Computed values

The reaction [C5H7O2]* + TiCl4 → Cl* + [C5H7O2]TiCl3 at a full inhibitor layer of acetylacetone (enol) (bound by Hacac + NH2* → C5H7O2* + NH3; 3.4 per nm²), less one molecule per cell, on amorphous Si3N4 with 4.3 NH2 and 4.3 NH per nm² (1.16 nm² cell, gas at 10 Pa) was studied in transition-state theory on ωB97M-V//r2SCAN+rVV10 (remark: not checked against measurements; its edge-sharing tetrahedra may be unusually reactive; one patch of a glass that a learned potential made; the slab has a lower form; with estimated vibrations), where its log10 of the rate constant from the adsorbed state in s⁻¹ at 250 °C equals -12.5.
The reaction [CH3O3S]* + Ru(EtCp)2 → EtCp* + [CH3O3S]Ru(EtCp) (Ru(EtCp)2 = bis(ethylcyclopentadienyl)ruthenium) at a full inhibitor layer of methanesulfonic acid (bound by MeSO3H + OH* → CH3SO3* + H2O; 0.7 per nm²) on methylated a-SiO$_2$ (SiOCH model) with 2.8 Si-CH$_3$ and 1.4 OH per nm² (in-plane cell area 1.45 nm², pressure of the gas 10 Pa) was studied in transition-state theory on rev-vdW-DF2//r2SCAN+rVV10 (remark: not checked against measurements; a higher saddle may lie on the way; from a constrained structure, not a true saddle; one patch of a glass that a learned potential made; the slab may have a lower form; with estimated vibrations), where its log10 of the rate constant from the adsorbed state in s⁻¹ at 250 °C equals -24.2.